crystal & system & method & remark & EB(Ti 2p3/2) (adsorbate-free surface E_vac = 0, calibrated to one experimental line) [eV] \\
\hline
anatase TiO2(001) hydroxylated to 4.7 terminal OH groups/nm² & surface Ti atom (bonded to 5 O, and to O of the adsorbate; 1.6 Å below the adsorbate-free surface's top heavy atom; one of 2 alike) beside intact adsorbed Si(nPr)(OMe)3, adsorbed at an areal density of 0.78/nm² & PBEsol ΔSCF on r2SCAN+rVV10 geometries & its lab check passed, but had no case like this; the real surface's full reconstruction is left out; its calibration, in a metal, may not carry over; less sure, as electrons probably drifted into a level that the hole pulls down; less sure for a transition metal in a compound & 462.96 \\